Crystal; Space group; Case; Theory; Minimum principal value of the onsite force-constant tensor Φ_ii of the iridium atom [eV/Å²]; on-site force constant of Ir along the intermediate principal axis [eV/Å²]; on-site force constant of Ir along the stiffest direction [eV/Å²]
β-Ga2O3; C2/m, #12; Ir at the Ga position (Ir_Ga), octahedral Ga site, neutral; hybrid DFT (HSE06); 35.1; 43.1; 45.5